We ran MACE-MPA-0 (machine-learned potential) on a neutral antimony-on-hafnium antisite in HfSbSe₄ (C2/m) (36-atom simulation cell, with respect to the elemental phases) (remark: doubtful: it includes the strain energy of another functional's geometry) and found that its defect formation enthalpy ΔHf is 3.70 eV.

We ran r2SCAN+SOC on a neutral vacant tellurium site (site 6 of 7) in Cd₅MgTe₇Zn (R3m) (42-atom simulation cell, with respect to the elemental phases) (remark: doubtful: it includes the strain energy of another functional's geometry) and found that its defect formation enthalpy ΔHf is 2.87 eV.

We ran PET-OMat-S (machine-learned potential) on a neutral vacant tungsten site (next to 8 W) in MoW₃ (Fm3̄m) (32-atom supercell, Mo-rich conditions) and found that its defect formation enthalpy ΔHf is 3.39 eV.

When a neutral vacant germanium site in Fe₃Ge₂Zr (P6₃/mmc) (36-atom simulation cell, with respect to the elemental phases) is calculated with MACE-MPA-0 (machine-learned potential), the defect formation enthalpy ΔHf is 1.93 eV.

We ran r2SCAN+SOC on a neutral Si interstitial in La2Pt4AlSi3 (C222) (30-atom cell, from the pure elements) (remark: doubtful: it includes the strain energy of another functional's geometry) and found that its defect formation enthalpy ΔHf is 1.74 eV.

When a neutral vacant cadmium site (site 4 of 7) in Cd₇HgS₈ (P3m1) (48-atom simulation cell, with respect to the elemental phases) is calculated with r2SCAN, the defect formation enthalpy ΔHf is 4.66 eV.

We ran HSE06 on a neutral tellurium-on-lead antisite in CdPb₂Se₂Te (P3̄m1) (24-atom simulation cell, with respect to the elemental phases) (remark: doubtful: it includes the strain energy of another functional's geometry) and found that its defect formation enthalpy ΔHf is 1.71 eV.

We ran PBEsol on a neutral Nb-on-Zr antisite in ZrNbMoIr (F-43m) (32-atom cell, from the pure elements) and found that its defect formation enthalpy ΔHf is 0.66 eV.

When a neutral phosphorus-on-arsenic antisite in Al₂AsGa₂P₃ (Cmm2) (32-atom simulation cell, with respect to the elemental phases) is calculated with LDA (remark: doubtful: it includes the strain energy of another functional's geometry), the defect formation enthalpy ΔHf is -0.21 eV.

When a neutral vacant niobium site (site 4 of 6) in Nb₁₄PtRu (Cmmm) (32-atom simulation cell, with respect to the elemental phases) is calculated with r2SCAN, the defect formation enthalpy ΔHf is 2.80 eV.

We ran MACE-MPA-0 (machine-learned potential) on a neutral vacant tantalum site (site 1 of 3) in Mo₄Ta₃Ti (P4/mmm) (32-atom simulation cell, with respect to the elemental phases) and found that its defect formation enthalpy ΔHf is 4.48 eV.

When a neutral zinc-on-nitrogen antisite in NSc₃Zn (Imma) (30-atom simulation cell, with respect to the elemental phases) is calculated with PBEsol, the defect formation enthalpy ΔHf is 8.08 eV.